At the MS-PBEl level, the (111) surface of MnSb2 [Pa-3] (11.2 Å film) (remark: doubtful: it includes the strain energy of another functional's geometry) shows a surface energy of 0.7 J/m2.
At the HSE06 level, neutral V_Ti in iron dititanate (FeTi2O5) [P-1] (32-atom cell) shows a mean outward shift of the defect site's first shell of neighbours of 0.230 Å and a largest shift of a host atom of 0.377 Å.
At the HSE06 level, LaAgCu (100) [C2/m] (8.1 Å film) shows a work function of 2.6 eV.
According to HSE06, Si_As in Ga4NP2As [Pmm2] (1 in 4) (remark: doubtful) has a net spin moment of the cell of 0.000 μB and a largest spin moment on one atom of 0.000 μB.
At the PBEsol level, Sc2PtPd (110) [Fm-3m] (13.8 Å film) shows a surface energy of 1.3 J/m2.
According to r2SCAN+D3(BJ), Bi_Se (site 1 of 3) in TaW3Se6Te2 [Pmm2] (4.17% Bi) has a lattice constant a of 3.409 Å, a lattice constant b of 13.30 Å, a lattice constant c of 5.914 Å, a mean distance from the doped site to its 3 nearest neighbours of 2.838 Å and a change in volume per atom of 0.769 %.
According to r2SCAN+SOC, Cd_Sn in ZrIrSn [P-62c] (1 in 12) has a density of states within about 0.4 eV of the Fermi level of 0.378 states/eV per atom.
According to HSE06, CaZnTeO5 [C2/c] has a calculated widest gap near the Fermi level of 3.821 eV and a calculated gap between filled and empty levels of 3.821 eV.